DFT results

Task: estimate the Boltzmann equation in PET-MAD, on a structure that the potential relaxed and DFT didn't result for corundum-type Mg4Ta2O9 (space group P-3c1) (temperature: 300).
Answer: coherence fraction κC/κL at 300 K (MLIP, BTE) 7.99 %, relative contribution of four-phonon processes to the scattering of heat-carrying modes at 300 K, from the Boltzmann transport equation with a machine-learned potential 3.8 %, thermal-conductivity-weighted median phonon mean free path at 300 K from the BTE with a machine-learning interatomic potential 42.3 nm, a-axis lattice thermal conductivity at 300 K (BTE, machine-learned potential) 6.68 W/mK, κL along b at 300 K (BTE, MLIP) 6.68 W/mK and c-axis κ_lat at 300 K from Boltzmann transport with a machine-learned force field 7.86 W/mK

Task: estimate the Boltzmann equation in PET-MAD, on a structure that the potential relaxed and DFT didn't result for GeWMo2O8 (space group Cm) (temperature: 300).
Answer: coherence fraction κC/κL at 300 K (MLIP, BTE) 1.17 %, relative contribution of four-phonon processes to the scattering of heat-carrying modes at 300 K, from the Boltzmann transport equation with a machine-learned potential 1.7 %, thermal-conductivity-weighted median phonon mean free path at 300 K from the BTE with a machine-learning interatomic potential 79.0 nm, a-axis lattice thermal conductivity at 300 K (BTE, machine-learned potential) 16.43 W/mK, κL along b at 300 K (BTE, MLIP) 16.99 W/mK and c-axis κ_lat at 300 K from Boltzmann transport with a machine-learned force field 11.43 W/mK

Task: estimate the Boltzmann equation in PET-MAD, on a structure that the potential relaxed and DFT didn't result for LiLa2SbO6 (space group P21/c) (temperature: 300).
Answer: coherence fraction κC/κL at 300 K (MLIP, BTE) 14.79 %, relative contribution of four-phonon processes to the scattering of heat-carrying modes at 300 K, from the Boltzmann transport equation with a machine-learned potential 3.8 %, thermal-conductivity-weighted median phonon mean free path at 300 K from the BTE with a machine-learning interatomic potential 21.6 nm, a-axis lattice thermal conductivity at 300 K (BTE, machine-learned potential) 2.54 W/mK, κL along b at 300 K (BTE, MLIP) 2.24 W/mK and c-axis κ_lat at 300 K from Boltzmann transport with a machine-learned force field 2.59 W/mK

Task: estimate the Boltzmann equation in PET-MAD, on a structure that the potential relaxed and DFT didn't result for CdIn2SnP4 (space group I-4) (temperature: 300).
Answer: coherence fraction κC/κL at 300 K (MLIP, BTE) 0.37 %, relative contribution of four-phonon processes to the scattering of heat-carrying modes at 300 K, from the Boltzmann transport equation with a machine-learned potential 18.7 %, thermal-conductivity-weighted median phonon mean free path at 300 K from the BTE with a machine-learning interatomic potential 448.4 nm, a-axis lattice thermal conductivity at 300 K (BTE, machine-learned potential) 26.39 W/mK, κL along b at 300 K (BTE, MLIP) 26.39 W/mK and c-axis κ_lat at 300 K from Boltzmann transport with a machine-learned force field 25.00 W/mK

Task: estimate the Boltzmann equation in PET-OMat, on a structure that the potential relaxed and DFT didn't result for Tb4Ga2O9 (space group P21/c) (temperature: 300).
Answer: coherence fraction κC/κL at 300 K (MLIP, BTE) 34.00 %, thermal-conductivity-weighted median phonon mean free path at 300 K from the BTE with a machine-learning interatomic potential 16.6 nm, a-axis lattice thermal conductivity at 300 K (BTE, machine-learned potential) 1.57 W/mK, κL along b at 300 K (BTE, MLIP) 1.35 W/mK and c-axis κ_lat at 300 K from Boltzmann transport with a machine-learned force field 1.51 W/mK

Task: estimate the Boltzmann equation in PET-MAD, on a structure that the potential relaxed and DFT didn't result for AgP2 (space group P21/c) (temperature: 300).
Answer: coherence fraction κC/κL at 300 K (MLIP, BTE) 21.00 %, relative contribution of four-phonon processes to the scattering of heat-carrying modes at 300 K, from the Boltzmann transport equation with a machine-learned potential 22.0 %, thermal-conductivity-weighted median phonon mean free path at 300 K from the BTE with a machine-learning interatomic potential 2.5 nm, a-axis lattice thermal conductivity at 300 K (BTE, machine-learned potential) 0.57 W/mK, κL along b at 300 K (BTE, MLIP) 0.65 W/mK and c-axis κ_lat at 300 K from Boltzmann transport with a machine-learned force field 0.90 W/mK

Task: estimate the Boltzmann equation in PET-MAD, on a structure that the potential relaxed and DFT didn't result for ZnBeS2 (space group P3m1) (temperature: 300).
Answer: coherence fraction κC/κL at 300 K (MLIP, BTE) 0.00 %, relative contribution of four-phonon processes to the scattering of heat-carrying modes at 300 K, from the Boltzmann transport equation with a machine-learned potential 7.0 %, thermal-conductivity-weighted median phonon mean free path at 300 K from the BTE with a machine-learning interatomic potential 145.4 nm, a-axis lattice thermal conductivity at 300 K (BTE, machine-learned potential) 30.25 W/mK, κL along b at 300 K (BTE, MLIP) 30.25 W/mK and c-axis κ_lat at 300 K from Boltzmann transport with a machine-learned force field 23.59 W/mK

Task: estimate the Boltzmann equation in PET-MAD, on a structure that the potential relaxed and DFT didn't result for MgZr2Ge2B2O12 (space group R-3) (temperature: 300).
Answer: coherence fraction κC/κL at 300 K (MLIP, BTE) 5.83 %, relative contribution of four-phonon processes to the scattering of heat-carrying modes at 300 K, from the Boltzmann transport equation with a machine-learned potential 2.6 %, thermal-conductivity-weighted median phonon mean free path at 300 K from the BTE with a machine-learning interatomic potential 28.1 nm, a-axis lattice thermal conductivity at 300 K (BTE, machine-learned potential) 9.30 W/mK, κL along b at 300 K (BTE, MLIP) 9.30 W/mK and c-axis κ_lat at 300 K from Boltzmann transport with a machine-learned force field 3.75 W/mK

Task: estimate the Boltzmann equation in PET-MAD, on a structure that the potential relaxed and DFT didn't result for KBaSnNbO6 (space group F-43m) (temperature: 300).
Answer: coherence fraction κC/κL at 300 K (MLIP, BTE) 4.00 %, relative contribution of four-phonon processes to the scattering of heat-carrying modes at 300 K, from the Boltzmann transport equation with a machine-learned potential 6.0 %, thermal-conductivity-weighted median phonon mean free path at 300 K from the BTE with a machine-learning interatomic potential 14.6 nm, a-axis lattice thermal conductivity at 300 K (BTE, machine-learned potential) 10.09 W/mK, κL along b at 300 K (BTE, MLIP) 10.09 W/mK and c-axis κ_lat at 300 K from Boltzmann transport with a machine-learned force field 10.09 W/mK

Q: What does Boltzmann equation in PET-MAD, on a structure that the potential relaxed and DFT didn't give for In3AsP2 (space group Imm2) (temperature: 300)?
A: The coherence fraction κC/κL at 300 K (MLIP, BTE) is 0.26 %, the relative contribution of four-phonon processes to the scattering of heat-carrying modes at 300 K, from the Boltzmann transport equation with a machine-learned potential is 25.8 %, the thermal-conductivity-weighted median phonon mean free path at 300 K from the BTE with a machine-learning interatomic potential is 888.9 nm, the a-axis lattice thermal conductivity at 300 K (BTE, machine-learned potential) is 38.18 W/mK, the κL along b at 300 K (BTE, MLIP) is 35.42 W/mK and the c-axis κ_lat at 300 K from Boltzmann transport with a machine-learned force field is 35.00 W/mK.

Q: What does Boltzmann equation in PET-MAD, on a structure that the potential relaxed and DFT didn't give for 2H-LiNbSe2 (temperature: 300)?
A: The coherence fraction κC/κL at 300 K (MLIP, BTE) is 1.12 %, the relative contribution of four-phonon processes to the scattering of heat-carrying modes at 300 K, from the Boltzmann transport equation with a machine-learned potential is 9.4 %, the thermal-conductivity-weighted median phonon mean free path at 300 K from the BTE with a machine-learning interatomic potential is 35.6 nm, the a-axis lattice thermal conductivity at 300 K (BTE, machine-learned potential) is 14.31 W/mK, the κL along b at 300 K (BTE, MLIP) is 14.31 W/mK and the c-axis κ_lat at 300 K from Boltzmann transport with a machine-learned force field is 3.39 W/mK.

Experimentally, ZnGeAs2 (I-42d) has a thermal conductivity of 0.11 W/(cm K) (300 K).
Q: What does Boltzmann equation in PET-MAD, on a structure that the potential relaxed and DFT didn't give for ZnGeAs2 (space group I-42d) (temperature: 300)?
A: The coherence fraction κC/κL at 300 K (MLIP, BTE) is 1.36 %, the relative contribution of four-phonon processes to the scattering of heat-carrying modes at 300 K, from the Boltzmann transport equation with a machine-learned potential is 8.4 %, the thermal-conductivity-weighted median phonon mean free path at 300 K from the BTE with a machine-learning interatomic potential is 165.6 nm, the a-axis lattice thermal conductivity at 300 K (BTE, machine-learned potential) is 21.44 W/mK, the κL along b at 300 K (BTE, MLIP) is 21.44 W/mK and the c-axis κ_lat at 300 K from Boltzmann transport with a machine-learned force field is 21.47 W/mK.

Q: What does Boltzmann equation in PET-MAD, on a structure that the potential relaxed and DFT didn't give for In7AlO12 (space group P42/nmc) (temperature: 300)?
A: The coherence fraction κC/κL at 300 K (MLIP, BTE) is 23.53 %, the relative contribution of four-phonon processes to the scattering of heat-carrying modes at 300 K, from the Boltzmann transport equation with a machine-learned potential is 10.6 %, the thermal-conductivity-weighted median phonon mean free path at 300 K from the BTE with a machine-learning interatomic potential is 17.6 nm, the a-axis lattice thermal conductivity at 300 K (BTE, machine-learned potential) is 2.85 W/mK, the κL along b at 300 K (BTE, MLIP) is 2.85 W/mK and the c-axis κ_lat at 300 K from Boltzmann transport with a machine-learned force field is 2.13 W/mK.

Task: estimate the Boltzmann equation in PET-MAD, on a structure that the potential relaxed and DFT didn't result for LiMgAlF6 (space group P312) (temperature: 300).
Answer: coherence fraction κC/κL at 300 K (MLIP, BTE) 13.00 %, relative contribution of four-phonon processes to the scattering of heat-carrying modes at 300 K, from the Boltzmann transport equation with a machine-learned potential 16.0 %, thermal-conductivity-weighted median phonon mean free path at 300 K from the BTE with a machine-learning interatomic potential 6.9 nm, a-axis lattice thermal conductivity at 300 K (BTE, machine-learned potential) 4.93 W/mK, κL along b at 300 K (BTE, MLIP) 4.93 W/mK and c-axis κ_lat at 300 K from Boltzmann transport with a machine-learned force field 2.34 W/mK

Q: What does Boltzmann equation in PET-MAD, on a structure that the potential relaxed and DFT didn't give for K3NaLi2P18 (space group P1) (temperature: 300)?
A: The coherence fraction κC/κL at 300 K (MLIP, BTE) is 49.96 %, the relative contribution of four-phonon processes to the scattering of heat-carrying modes at 300 K, from the Boltzmann transport equation with a machine-learned potential is 17.1 %, the thermal-conductivity-weighted median phonon mean free path at 300 K from the BTE with a machine-learning interatomic potential is 6.9 nm, the a-axis lattice thermal conductivity at 300 K (BTE, machine-learned potential) is 0.32 W/mK, the κL along b at 300 K (BTE, MLIP) is 0.31 W/mK and the c-axis κ_lat at 300 K from Boltzmann transport with a machine-learned force field is 0.29 W/mK.

Task: estimate the Boltzmann equation in PET-OMat, on a structure that the potential relaxed and DFT didn't result for Mo2O3 (space group R-3c) (temperature: 300).
Answer: coherence fraction κC/κL at 300 K (MLIP, BTE) 0.67 %, relative contribution of four-phonon processes to the scattering of heat-carrying modes at 300 K, from the Boltzmann transport equation with a machine-learned potential 2.2 %, thermal-conductivity-weighted median phonon mean free path at 300 K from the BTE with a machine-learning interatomic potential 177.9 nm, a-axis lattice thermal conductivity at 300 K (BTE, machine-learned potential) 34.00 W/mK, κL along b at 300 K (BTE, MLIP) 34.00 W/mK and c-axis κ_lat at 300 K from Boltzmann transport with a machine-learned force field 34.41 W/mK

Task: estimate the Boltzmann equation in PET-OMat, on a structure that the potential relaxed and DFT didn't result for SrThV2O6 (space group P21/m) (temperature: 300).
Answer: coherence fraction κC/κL at 300 K (MLIP, BTE) 10.95 %, relative contribution of four-phonon processes to the scattering of heat-carrying modes at 300 K, from the Boltzmann transport equation with a machine-learned potential 3.2 %, thermal-conductivity-weighted median phonon mean free path at 300 K from the BTE with a machine-learning interatomic potential 39.0 nm, a-axis lattice thermal conductivity at 300 K (BTE, machine-learned potential) 3.31 W/mK, κL along b at 300 K (BTE, MLIP) 5.12 W/mK and c-axis κ_lat at 300 K from Boltzmann transport with a machine-learned force field 3.93 W/mK

As measured, MoSi2 (tetragonal, I4/mmm) has a thermal conductivity of 49 W/(m K).
Q: What does Boltzmann equation in PET-MAD, on a structure that the potential relaxed and DFT didn't give for MoSi2 (space group P6222) (temperature: 300)?
A: The coherence fraction κC/κL at 300 K (MLIP, BTE) is 3.27 %, the relative contribution of four-phonon processes to the scattering of heat-carrying modes at 300 K, from the Boltzmann transport equation with a machine-learned potential is 4.7 %, the thermal-conductivity-weighted median phonon mean free path at 300 K from the BTE with a machine-learning interatomic potential is 36.7 nm, the a-axis lattice thermal conductivity at 300 K (BTE, machine-learned potential) is 17.29 W/mK, the κL along b at 300 K (BTE, MLIP) is 17.29 W/mK and the c-axis κ_lat at 300 K from Boltzmann transport with a machine-learned force field is 14.12 W/mK.

Q: What does Boltzmann equation in PET-MAD, on a structure that the potential relaxed and DFT didn't give for YSeF (space group P4/nmm) (temperature: 300)?
A: The coherence fraction κC/κL at 300 K (MLIP, BTE) is 6.73 %, the relative contribution of four-phonon processes to the scattering of heat-carrying modes at 300 K, from the Boltzmann transport equation with a machine-learned potential is 6.9 %, the thermal-conductivity-weighted median phonon mean free path at 300 K from the BTE with a machine-learning interatomic potential is 7.6 nm, the a-axis lattice thermal conductivity at 300 K (BTE, machine-learned potential) is 4.36 W/mK, the κL along b at 300 K (BTE, MLIP) is 4.36 W/mK and the c-axis κ_lat at 300 K from Boltzmann transport with a machine-learned force field is 2.59 W/mK.

Task: estimate the Boltzmann equation in PET-MAD, on a structure that the potential relaxed and DFT didn't result for Cu2MgO4 (space group I41/a) (temperature: 300).
Answer: coherence fraction κC/κL at 300 K (MLIP, BTE) 10.09 %, relative contribution of four-phonon processes to the scattering of heat-carrying modes at 300 K, from the Boltzmann transport equation with a machine-learned potential 14.5 %, thermal-conductivity-weighted median phonon mean free path at 300 K from the BTE with a machine-learning interatomic potential 15.0 nm, a-axis lattice thermal conductivity at 300 K (BTE, machine-learned potential) 5.36 W/mK, κL along b at 300 K (BTE, MLIP) 5.36 W/mK and c-axis κ_lat at 300 K from Boltzmann transport with a machine-learned force field 4.37 W/mK

Task: estimate the Boltzmann equation in PET-MAD, on a structure that the potential relaxed and DFT didn't result for InGaO3 (space group P63/mmc) (temperature: 300, grain: 20).
Answer: coherence fraction κC/κL at 300 K (MLIP, BTE) 1.34 %, relative contribution of four-phonon processes to the scattering of heat-carrying modes at 300 K, from the Boltzmann transport equation with a machine-learned potential 4.1 %, thermal-conductivity-weighted median phonon mean free path at 300 K from the BTE with a machine-learning interatomic potential 90.1 nm, a-axis lattice thermal conductivity at 300 K (BTE, machine-learned potential) 24.57 W/mK, κL along b at 300 K (BTE, MLIP) 24.57 W/mK and c-axis κ_lat at 300 K from Boltzmann transport with a machine-learned force field 18.06 W/mK

Task: estimate the Boltzmann equation in PET-MAD, on a structure that the potential relaxed and DFT didn't result for Cs3AgAl4O8 (space group P-1) (temperature: 300).
Answer: coherence fraction κC/κL at 300 K (MLIP, BTE) 39.11 %, relative contribution of four-phonon processes to the scattering of heat-carrying modes at 300 K, from the Boltzmann transport equation with a machine-learned potential 11.1 %, thermal-conductivity-weighted median phonon mean free path at 300 K from the BTE with a machine-learning interatomic potential 1.8 nm, a-axis lattice thermal conductivity at 300 K (BTE, machine-learned potential) 1.54 W/mK, κL along b at 300 K (BTE, MLIP) 0.36 W/mK and c-axis κ_lat at 300 K from Boltzmann transport with a machine-learned force field 1.34 W/mK

Task: estimate the Boltzmann equation in PET-MAD, on a structure that the potential relaxed and DFT didn't result for MgTe (space group P63/mmc) (temperature: 300).
Answer: coherence fraction κC/κL at 300 K (MLIP, BTE) 3.42 %, relative contribution of four-phonon processes to the scattering of heat-carrying modes at 300 K, from the Boltzmann transport equation with a machine-learned potential 7.8 %, thermal-conductivity-weighted median phonon mean free path at 300 K from the BTE with a machine-learning interatomic potential 15.1 nm, a-axis lattice thermal conductivity at 300 K (BTE, machine-learned potential) 3.07 W/mK, κL along b at 300 K (BTE, MLIP) 3.07 W/mK and c-axis κ_lat at 300 K from Boltzmann transport with a machine-learned force field 4.24 W/mK

Q: What does Boltzmann equation in PET-MAD, on a structure that the potential relaxed and DFT didn't give for PbLuCuS3 (space group Pnma) (temperature: 300)?
A: The coherence fraction κC/κL at 300 K (MLIP, BTE) is 33.07 %, the relative contribution of four-phonon processes to the scattering of heat-carrying modes at 300 K, from the Boltzmann transport equation with a machine-learned potential is 20.7 %, the thermal-conductivity-weighted median phonon mean free path at 300 K from the BTE with a machine-learning interatomic potential is 2.3 nm, the a-axis lattice thermal conductivity at 300 K (BTE, machine-learned potential) is 0.55 W/mK, the κL along b at 300 K (BTE, MLIP) is 1.03 W/mK and the c-axis κ_lat at 300 K from Boltzmann transport with a machine-learned force field is 0.35 W/mK.

Task: estimate the Boltzmann equation in PET-MAD, on a structure that the potential relaxed and DFT didn't result for Ba3Ru2O9 (space group R-3c) (temperature: 300).
Answer: coherence fraction κC/κL at 300 K (MLIP, BTE) 10.11 %, relative contribution of four-phonon processes to the scattering of heat-carrying modes at 300 K, from the Boltzmann transport equation with a machine-learned potential 9.7 %, thermal-conductivity-weighted median phonon mean free path at 300 K from the BTE with a machine-learning interatomic potential 20.6 nm, a-axis lattice thermal conductivity at 300 K (BTE, machine-learned potential) 2.41 W/mK, κL along b at 300 K (BTE, MLIP) 2.41 W/mK and c-axis κ_lat at 300 K from Boltzmann transport with a machine-learned force field 2.00 W/mK

In experiments on ZnGa2O4 (Fd-3m), the thermal conductivity is 22.1 W/(m K) (spinel, single crystal, 298 K) and the thermal conductivity is 22.13 W/(m K) (spinel, single crystal, 298 K).
Task: estimate the Boltzmann equation in PET-MAD, on a structure that the potential relaxed and DFT didn't result for cubic spinel ZnGa2O4 (temperature: 300).
Answer: coherence fraction κC/κL at 300 K (MLIP, BTE) 3.49 %, relative contribution of four-phonon processes to the scattering of heat-carrying modes at 300 K, from the Boltzmann transport equation with a machine-learned potential 3.3 %, thermal-conductivity-weighted median phonon mean free path at 300 K from the BTE with a machine-learning interatomic potential 123.2 nm, a-axis lattice thermal conductivity at 300 K (BTE, machine-learned potential) 21.08 W/mK, κL along b at 300 K (BTE, MLIP) 21.08 W/mK and c-axis κ_lat at 300 K from Boltzmann transport with a machine-learned force field 21.08 W/mK

Task: estimate the Boltzmann equation in PET-OMAD, on a structure that the potential relaxed and DFT didn't result for ScSbTe3 (space group R3m) (temperature: 300).
Answer: coherence fraction κC/κL at 300 K (MLIP, BTE) 2.44 %, relative contribution of four-phonon processes to the scattering of heat-carrying modes at 300 K, from the Boltzmann transport equation with a machine-learned potential 8.6 %, thermal-conductivity-weighted median phonon mean free path at 300 K from the BTE with a machine-learning interatomic potential 22.1 nm, a-axis lattice thermal conductivity at 300 K (BTE, machine-learned potential) 2.91 W/mK, κL along b at 300 K (BTE, MLIP) 2.91 W/mK and c-axis κ_lat at 300 K from Boltzmann transport with a machine-learned force field 1.16 W/mK

Q: What does Boltzmann equation in PET-OMat, on a structure that the potential relaxed and DFT didn't give for NaVSi2O6 (space group C2/c) (temperature: 300, grain: 50)?
A: The coherence fraction κC/κL at 300 K (MLIP, BTE) is 8.05 %, the relative contribution of four-phonon processes to the scattering of heat-carrying modes at 300 K, from the Boltzmann transport equation with a machine-learned potential is 7.8 %, the thermal-conductivity-weighted median phonon mean free path at 300 K from the BTE with a machine-learning interatomic potential is 29.1 nm, the a-axis lattice thermal conductivity at 300 K (BTE, machine-learned potential) is 5.26 W/mK, the κL along b at 300 K (BTE, MLIP) is 5.96 W/mK and the c-axis κ_lat at 300 K from Boltzmann transport with a machine-learned force field is 8.75 W/mK.

Q: What does Boltzmann equation in PET-MAD, on a structure that the potential relaxed and DFT didn't give for ZnAl4P4S (space group R3m) (temperature: 300, grain: 20)?
A: The coherence fraction κC/κL at 300 K (MLIP, BTE) is 1.01 %, the relative contribution of four-phonon processes to the scattering of heat-carrying modes at 300 K, from the Boltzmann transport equation with a machine-learned potential is 9.9 %, the thermal-conductivity-weighted median phonon mean free path at 300 K from the BTE with a machine-learning interatomic potential is 75.2 nm, the a-axis lattice thermal conductivity at 300 K (BTE, machine-learned potential) is 30.61 W/mK, the κL along b at 300 K (BTE, MLIP) is 30.61 W/mK and the c-axis κ_lat at 300 K from Boltzmann transport with a machine-learned force field is 13.18 W/mK.

Task: estimate the Boltzmann equation in PET-MAD, on a structure that the potential relaxed and DFT didn't result for CaScHf4Pt4Cu2Sn5Sb (space group P3m1) (temperature: 300).
Answer: coherence fraction κC/κL at 300 K (MLIP, BTE) 3.80 %, relative contribution of four-phonon processes to the scattering of heat-carrying modes at 300 K, from the Boltzmann transport equation with a machine-learned potential 6.7 %, thermal-conductivity-weighted median phonon mean free path at 300 K from the BTE with a machine-learning interatomic potential 28.0 nm, a-axis lattice thermal conductivity at 300 K (BTE, machine-learned potential) 5.50 W/mK, κL along b at 300 K (BTE, MLIP) 5.50 W/mK and c-axis κ_lat at 300 K from Boltzmann transport with a machine-learned force field 2.07 W/mK

Q: What does Boltzmann equation in PET-OMat, on a structure that the potential relaxed and DFT didn't give for KGe2VO6 (space group Cmc21) (temperature: 300)?
A: The coherence fraction κC/κL at 300 K (MLIP, BTE) is 8.51 %, the relative contribution of four-phonon processes to the scattering of heat-carrying modes at 300 K, from the Boltzmann transport equation with a machine-learned potential is 6.1 %, the thermal-conductivity-weighted median phonon mean free path at 300 K from the BTE with a machine-learning interatomic potential is 10.4 nm, the a-axis lattice thermal conductivity at 300 K (BTE, machine-learned potential) is 7.55 W/mK, the κL along b at 300 K (BTE, MLIP) is 6.58 W/mK and the c-axis κ_lat at 300 K from Boltzmann transport with a machine-learned force field is 0.57 W/mK.

Q: What does Boltzmann equation in PET-MAD, on a structure that the potential relaxed and DFT didn't give for SnGeSi2 (space group I-42d) (temperature: 300)?
A: The coherence fraction κC/κL at 300 K (MLIP, BTE) is 0.40 %, the relative contribution of four-phonon processes to the scattering of heat-carrying modes at 300 K, from the Boltzmann transport equation with a machine-learned potential is 12.1 %, the thermal-conductivity-weighted median phonon mean free path at 300 K from the BTE with a machine-learning interatomic potential is 586.7 nm, the a-axis lattice thermal conductivity at 300 K (BTE, machine-learned potential) is 47.50 W/mK, the κL along b at 300 K (BTE, MLIP) is 47.50 W/mK and the c-axis κ_lat at 300 K from Boltzmann transport with a machine-learned force field is 42.57 W/mK.